Computed values

Compound, Case, Method, Energy of defect formation with the Fermi level at the gap centre [eV]
indium phosphide, "tungsten at the indium position, defect formation energy minimized over growth conditions", r²SCAN+rVV10 with HSE06 band edges, 2.57